Computed values

At the AMSET without the carriers' screening of phonons (r2SCAN's bands fitted to HSE06's, with spin-orbit coupling) level, monoclinic Sn2SiTe6 (No. 15) shows a μh (AMSET, 600 K) of 14 cm² V⁻¹ s⁻¹, an AMSET-predicted Seebeck coefficient α at nh = 10¹⁹ cm⁻³ and T = 600 K of 325 μV/K, a μh (AMSET, 600 K, second-best axis) of 11 cm² V⁻¹ s⁻¹, an inverse hole lifetime due to polar phonons in the impurity-free crystal at 600 K of 125.9 per ps, a ratio of POP to total scattering rate for holes in the pristine crystal at T = 600 K of 82 % and an electrical conductivity σ computed with AMSET for 10¹⁹ cm⁻³ hole doping at 600 K of 18 S/cm.
At the AMSET without the carriers' screening of phonons (r2SCAN's bands fitted to HSE06's, with spin-orbit coupling) level, tetragonal Sr2CuGaO3S (No. 129) shows a μh (AMSET, 600 K) of 3 cm² V⁻¹ s⁻¹, a maximum p-type power factor at 600 K from AMSET of 3.0 μW/(cm K²), an AMSET-predicted Seebeck coefficient α at nh = 10¹⁹ cm⁻³ and T = 600 K of 434 μV/K, a figure of merit zT at 600 K and optimal hole doping, using an assumed value of κl of 0.17, a μh (AMSET, 600 K, second-best axis) of 5 cm² V⁻¹ s⁻¹ and an inverse hole lifetime due to polar phonons in the impurity-free crystal at 600 K of 378.4 per ps.
According to AMSET without the carriers' screening of phonons (r2SCAN's bands fitted to HSE06's, with spin-orbit coupling), orthorhombic K2PtO2 (No. 71) has a μh (AMSET, 600 K) of 1 cm² V⁻¹ s⁻¹, a maximum p-type power factor at 600 K from AMSET of 3.1 μW/(cm K²), an AMSET-predicted Seebeck coefficient α at nh = 10¹⁹ cm⁻³ and T = 600 K of 546 μV/K, a figure of merit zT at 600 K and optimal hole doping, using an assumed value of κl of 0.17, a μh (AMSET, 600 K, second-best axis) of 0.0 cm² V⁻¹ s⁻¹ and an inverse hole lifetime due to polar phonons in the impurity-free crystal at 600 K of 885.7 per ps.
At the AMSET without the carriers' screening of phonons (r2SCAN's bands fitted to HSE06's, with spin-orbit coupling) level, monoclinic Cd4SiSe6 (No. 9) shows a μh (AMSET, 600 K) of 4 cm² V⁻¹ s⁻¹, a maximum p-type power factor at 600 K from AMSET of 6.1 μW/(cm K²), an AMSET-predicted Seebeck coefficient α at nh = 10¹⁹ cm⁻³ and T = 600 K of 459 μV/K, a figure of merit zT at 600 K and optimal hole doping, using an assumed value of κl of 0.28, a μh (AMSET, 600 K, second-best axis) of 4 cm² V⁻¹ s⁻¹ and an inverse hole lifetime due to polar phonons in the impurity-free crystal at 600 K of 325.1 per ps.
According to AMSET without the carriers' screening of phonons (r2SCAN's bands fitted to HSE06's, with spin-orbit coupling), Cu2Ga2TeSe3 (C2) has a μh (AMSET, 600 K) of 40 cm² V⁻¹ s⁻¹, a maximum p-type power factor at 600 K from AMSET of 22.5 μW/(cm K²), an AMSET-predicted Seebeck coefficient α at nh = 10¹⁹ cm⁻³ and T = 600 K of 398 μV/K, a figure of merit zT at 600 K and optimal hole doping, using an assumed value of κl of 0.75, a μh (AMSET, 600 K, second-best axis) of 39 cm² V⁻¹ s⁻¹ and an inverse hole lifetime due to polar phonons in the impurity-free crystal at 600 K of 58.8 per ps.
According to AMSET without the carriers' screening of phonons (r2SCAN's bands fitted to HSE06's, with spin-orbit coupling), AgZnGaSe3 (Cm) has a μh (AMSET, 600 K) of 14 cm² V⁻¹ s⁻¹, an AMSET-predicted Seebeck coefficient α at nh = 10¹⁹ cm⁻³ and T = 600 K of 436 μV/K, a μh (AMSET, 600 K, second-best axis) of 5 cm² V⁻¹ s⁻¹, an inverse hole lifetime due to polar phonons in the impurity-free crystal at 600 K of 149.6 per ps, a ratio of POP to total scattering rate for holes in the pristine crystal at T = 600 K of 88 % and an electrical conductivity σ computed with AMSET for 10¹⁹ cm⁻³ hole doping at 600 K of 19 S/cm.
At the AMSET without the carriers' screening of phonons (r2SCAN's bands fitted to HSE06's, with spin-orbit coupling) level, BaTeS3 (Pnma) shows a μh (AMSET, 600 K) of 2 cm² V⁻¹ s⁻¹, a maximum p-type power factor at 600 K from AMSET of 3.5 μW/(cm K²), an AMSET-predicted Seebeck coefficient α at nh = 10¹⁹ cm⁻³ and T = 600 K of 501 μV/K, a figure of merit zT at 600 K and optimal hole doping, using an assumed value of κl of 0.19, a μh (AMSET, 600 K, second-best axis) of 2 cm² V⁻¹ s⁻¹ and an inverse hole lifetime due to polar phonons in the impurity-free crystal at 600 K of 571.2 per ps.
At the AMSET without the carriers' screening of phonons (r2SCAN's bands fitted to HSE06's, with spin-orbit coupling) level, monoclinic Cu2CdSiTeS3 (No. 8) shows a μh (AMSET, 600 K) of 11 cm² V⁻¹ s⁻¹, a maximum p-type power factor at 600 K from AMSET of 16.8 μW/(cm K²), an AMSET-predicted Seebeck coefficient α at nh = 10¹⁹ cm⁻³ and T = 600 K of 487 μV/K, a figure of merit zT at 600 K and optimal hole doping, using an assumed value of κl of 0.68, a μh (AMSET, 600 K, second-best axis) of 8 cm² V⁻¹ s⁻¹ and an inverse hole lifetime due to polar phonons in the impurity-free crystal at 600 K of 157.8 per ps.
According to AMSET without the carriers' screening of phonons (r2SCAN's bands fitted to HSE06's, with spin-orbit coupling), orthorhombic InBr2 (indium dibromide) (No. 52) has a μh (AMSET, 600 K) of 0.0 cm² V⁻¹ s⁻¹, a maximum p-type power factor at 600 K from AMSET of 0.6 μW/(cm K²), an AMSET-predicted Seebeck coefficient α at nh = 10¹⁹ cm⁻³ and T = 600 K of 480 μV/K, a figure of merit zT at 600 K and optimal hole doping, using an assumed value of κl of 0.04, a μh (AMSET, 600 K, second-best axis) of 0.0 cm² V⁻¹ s⁻¹ and an inverse hole lifetime due to polar phonons in the impurity-free crystal at 600 K of 1674.5 per ps.
At the AMSET without the carriers' screening of phonons (r2SCAN's bands fitted to HSE06's, with spin-orbit coupling) level, tetragonal Cd2SiS4 (No. 121) shows a μh (AMSET, 600 K) of 4 cm² V⁻¹ s⁻¹, a maximum p-type power factor at 600 K from AMSET of 3.1 μW/(cm K²), an AMSET-predicted Seebeck coefficient α at nh = 10¹⁹ cm⁻³ and T = 600 K of 427 μV/K, a figure of merit zT at 600 K and optimal hole doping, using an assumed value of κl of 0.17, a μh (AMSET, 600 K, second-best axis) of 3 cm² V⁻¹ s⁻¹ and an inverse hole lifetime due to polar phonons in the impurity-free crystal at 600 K of 388.5 per ps.
According to AMSET without the carriers' screening of phonons (r2SCAN's bands fitted to HSE06's, with spin-orbit coupling), wurtzite zinc telluride (temperature: 600, bands: hse06, carriers: holes, doping: 19) has a μh (AMSET, 600 K) of 32 cm² V⁻¹ s⁻¹, a μh (AMSET, 600 K, second-best axis) of 36 cm² V⁻¹ s⁻¹, a ratio of POP to total scattering rate for holes in the pristine crystal at T = 600 K of 96 %, an inverse hole lifetime due to polar phonons in the impurity-free crystal at 600 K of 91.8 per ps, a hole drift mobility μ computed using AMSET at a carrier density of 10¹⁹ cm⁻³ and 600 K of 25 cm² V⁻¹ s⁻¹ and an electrical conductivity σ computed with AMSET for 10¹⁹ cm⁻³ hole doping at 600 K of 41 S/cm.
At the AMSET without the carriers' screening of phonons (r2SCAN's bands fitted to HSE06's, with spin-orbit coupling) level, rhombohedral ZnInAsTe (No. 160) shows a μh (AMSET, 600 K) of 61 cm² V⁻¹ s⁻¹, a maximum p-type power factor at 600 K from AMSET of 20.4 μW/(cm K²), an AMSET-predicted Seebeck coefficient α at nh = 10¹⁹ cm⁻³ and T = 600 K of 354 μV/K, a figure of merit zT at 600 K and optimal hole doping, using an assumed value of κl of 0.74, a μh (AMSET, 600 K, second-best axis) of 61 cm² V⁻¹ s⁻¹ and an inverse hole lifetime due to polar phonons in the impurity-free crystal at 600 K of 55.4 per ps.
At the AMSET without the carriers' screening of phonons (r2SCAN's bands fitted to HSE06's, with spin-orbit coupling) level, orthorhombic GaCl2 (gallium dichloride) (No. 52) shows a μh (AMSET, 600 K) of 0.0 cm² V⁻¹ s⁻¹, a maximum p-type power factor at 600 K from AMSET of 0.4 μW/(cm K²), an AMSET-predicted Seebeck coefficient α at nh = 10¹⁹ cm⁻³ and T = 600 K of 541 μV/K, a figure of merit zT at 600 K and optimal hole doping, using an assumed value of κl of 0.02, a μh (AMSET, 600 K, second-best axis) of 0.0 cm² V⁻¹ s⁻¹ and an inverse hole lifetime due to polar phonons in the impurity-free crystal at 600 K of 2553.4 per ps.
According to AMSET without the carriers' screening of phonons (r2SCAN's bands fitted to HSE06's, with spin-orbit coupling), tetragonal ordered ZnSe0.75S0.25 (No. 121) (temperature: 600, bands: hse06, carriers: holes, doping: 19) has a μh (AMSET, 600 K) of 15 cm² V⁻¹ s⁻¹, a μh (AMSET, 600 K, second-best axis) of 15 cm² V⁻¹ s⁻¹, a ratio of POP to total scattering rate for holes in the pristine crystal at T = 600 K of 95 %, an inverse hole lifetime due to polar phonons in the impurity-free crystal at 600 K of 147.5 per ps, a hole drift mobility μ computed using AMSET at a carrier density of 10¹⁹ cm⁻³ and 600 K of 12 cm² V⁻¹ s⁻¹ and an electrical conductivity σ computed with AMSET for 10¹⁹ cm⁻³ hole doping at 600 K of 20 S/cm.
According to AMSET without the carriers' screening of phonons (r2SCAN's bands fitted to HSE06's, with spin-orbit coupling), tetragonal CuBe2GaS4 (No. 121) has a μh (AMSET, 600 K) of 17 cm² V⁻¹ s⁻¹, a maximum p-type power factor at 600 K from AMSET of 13.6 μW/(cm K²), an AMSET-predicted Seebeck coefficient α at nh = 10¹⁹ cm⁻³ and T = 600 K of 456 μV/K, a figure of merit zT at 600 K and optimal hole doping, using an assumed value of κl of 0.56, a μh (AMSET, 600 K, second-best axis) of 17 cm² V⁻¹ s⁻¹ and an inverse hole lifetime due to polar phonons in the impurity-free crystal at 600 K of 112.8 per ps.